Calculated properties

gaseous TaCl4(NEt2), name: tetrachloro(diethylamido)tantalum | binary-encounter-Bethe (BEB) theory on Hartree-Fock orbitals with an ωB97M-V threshold (remark: not checked against measurements; Hartree-Fock's electronic state may differ from DFT's) | total cross section for ionization by electron impact at 70 eV 27.6 Å² | total cross section for ionization by electron impact at 100 eV 26.9 Å² | total cross section for ionization by electron impact at 200 eV 21.3 Å² | total cross section for ionization by electron impact at 500 eV 12.4 Å² | total cross section for ionization by electron impact at 1000 eV 7.53 Å²
gaseous SiCl3(dmp), name: trichloro(3-dimethylaminopropyl)silane | binary-encounter-Bethe (BEB) theory on Hartree-Fock orbitals with an ωB97M-V threshold (remark: not checked against measurements) | total cross section for ionization by electron impact at 70 eV 26.6 Å² | total cross section for ionization by electron impact at 100 eV 25.8 Å² | total cross section for ionization by electron impact at 200 eV 20.3 Å² | total cross section for ionization by electron impact at 500 eV 11.8 Å² | total cross section for ionization by electron impact at 1000 eV 7.13 Å²
gaseous AlH3(SMe2), name: (dimethyl sulfide)trihydridoaluminium | binary-encounter-Bethe (BEB) theory on Hartree-Fock orbitals with an ωB97M-V threshold (remark: not checked against measurements) | total cross section for ionization by electron impact at 70 eV 13.7 Å² | total cross section for ionization by electron impact at 100 eV 12.9 Å² | total cross section for ionization by electron impact at 200 eV 9.71 Å² | total cross section for ionization by electron impact at 500 eV 5.48 Å² | total cross section for ionization by electron impact at 1000 eV 3.27 Å²
gaseous YMe2(OH), name: hydroxodimethylyttrium | binary-encounter-Bethe (BEB) theory on Hartree-Fock orbitals with an ωB97M-V threshold (remark: not checked against measurements; Hartree-Fock's electronic state may differ from DFT's) | total cross section for ionization by electron impact at 70 eV 13.0 Å² | total cross section for ionization by electron impact at 100 eV 12.6 Å² | total cross section for ionization by electron impact at 200 eV 9.94 Å² | total cross section for ionization by electron impact at 500 eV 5.83 Å² | total cross section for ionization by electron impact at 1000 eV 3.53 Å²